Within GFN1-xTB (tight binding), B2NP (space group P3m1) is found to have an aggregate shear-wave velocity V_S of 7.519 km/s and a Debye temperature from elastic constants of 1187 K.
Within DFT-PBE, Ba2SrAl3Ge3H3 (space group R3) is found to have an aggregate shear-wave velocity V_S of 2.897 km/s and a Debye temperature from elastic constants of 344.0 K.
Ca2TeSe (space group P4/mmm) was studied in DFT-PBEsol, where its aggregate shear-wave velocity V_S equals 2.639 km/s and its Debye temperature from elastic constants equals 285.6 K.
L12 Pd3Au (space group Pm-3m) was studied in PET-OMAD-S (machine-learned potential), where its aggregate shear-wave velocity V_S equals 1.680 km/s and its Debye temperature from elastic constants equals 228.7 K.
ScAlIn2 (space group P4/mmm) was studied in PET-OMAD-S (machine-learned potential), where its aggregate shear-wave velocity V_S equals 2.393 km/s and its Debye temperature from elastic constants equals 291.1 K.
Within DFT-PBEsol, YGaN2 (space group P3m1) ((0001) in-plane biaxial strain of -1%) is found to have an aggregate shear-wave velocity V_S of 2.594 km/s and a Debye temperature from elastic constants of 357.5 K.
Within DFT-PBEsol, ordered Mg0.5Zn0.5O (space group P3m1) ((0001) in-plane biaxial strain of +0.75%) is found to have an aggregate shear-wave velocity V_S of 3.148 km/s and a Debye temperature from elastic constants of 461.7 K.
GeC (space group R-3m) (+2.4% uniaxial strain along [0001]) was studied in DFT-PBEsol, where its aggregate shear-wave velocity V_S equals 4.783 km/s and its Debye temperature from elastic constants equals 674.6 K.
InAlPAs (space group P3m1) ((0001) in-plane biaxial strain of +1.5%) was studied in DFT-PBEsol, where its aggregate shear-wave velocity V_S equals 2.849 km/s and its Debye temperature from elastic constants equals 324.6 K.
Y3Tl2Zn (space group P-3m1) was studied in PET-OMAD-S (machine-learned potential), where its aggregate shear-wave velocity V_S equals 1.675 km/s and its Debye temperature from elastic constants equals 192.1 K.
SrLa3 (space group Pm-3m) was studied in PET-OMAD-S (machine-learned potential), where its aggregate shear-wave velocity V_S equals 1.149 km/s and its Debye temperature from elastic constants equals 114.9 K.
Ru4AlSi3 (space group Im-3m) was studied in DFT-PBEsol, where its aggregate shear-wave velocity V_S equals 3.786 km/s and its Debye temperature from elastic constants equals 543.7 K.
SiC (space group P3m1) (-0.75% biaxial strain in the (0001) plane) was studied in DFT-PBEsol, where its aggregate shear-wave velocity V_S equals 7.332 km/s and its Debye temperature from elastic constants equals 1096 K. When SiC (P63mc) is measured, the transverse speed of sound is 7.64 km/s (ceramic, pressureless sintered Enhanced Hexoloy, residual porosity, density 3.156 g/cm3, ultrasonic). When unstrained SiC (3C, F-43m) is measured, the Debye temperature is 1200 K (300 K).
Within DFT-PBEsol, TaMo2 (space group Fmmm) is found to have an aggregate shear-wave velocity V_S of 2.896 km/s and a Debye temperature from elastic constants of 382.9 K.
Within DFT-PBE, BaSrCd4As4 (space group C2/m) is found to have an aggregate shear-wave velocity V_S of 2.115 km/s and a Debye temperature from elastic constants of 232.2 K.
Within DFT-PBEsol, CsRb2Cl3 (space group P-3m1) is found to have an aggregate shear-wave velocity V_S of 1.707 km/s and a Debye temperature from elastic constants of 180.0 K.
ordered Zn0.75Hg0.25S (space group P-43m) was studied in DFT-PBEsol, where its aggregate shear-wave velocity V_S equals 2.281 km/s and its Debye temperature from elastic constants equals 278.1 K.
Pt6ZnSn (space group Fm-3m) was studied in PET-OMAD-S (machine-learned potential), where its aggregate shear-wave velocity V_S equals 1.956 km/s and its Debye temperature from elastic constants equals 264.3 K.
Within PET-OMAD-S (machine-learned potential), Ca6As2PI3 (space group C2/m) is found to have an aggregate shear-wave velocity V_S of 2.296 km/s and a Debye temperature from elastic constants of 245.5 K.
ordered Cs0.25K0.75Cl (space group Pm-3m) was studied in DFT-PBE, where its aggregate shear-wave velocity V_S equals 1.882 km/s and its Debye temperature from elastic constants equals 189.3 K.
Within DFT-PBEsol, AlB2N3 (space group I-4m2) (+0.8% biaxial strain in the (001) plane) is found to have an aggregate shear-wave velocity V_S of 8.031 km/s and a Debye temperature from elastic constants of 1357 K.
Within PET-OMAD-S (machine-learned potential), ordered CdSe0.5S0.5 (space group Cm) is found to have an aggregate shear-wave velocity V_S of 1.712 km/s and a Debye temperature from elastic constants of 193.0 K.
Within DFT-PBEsol, ordered KI0.75Cl0.25 (space group Pm-3m) is found to have an aggregate shear-wave velocity V_S of 1.508 km/s and a Debye temperature from elastic constants of 145.6 K.
Within PET-OMAD-S (machine-learned potential), Co3OsAl4 (space group Im-3m) is found to have an aggregate shear-wave velocity V_S of 3.862 km/s and a Debye temperature from elastic constants of 558.5 K.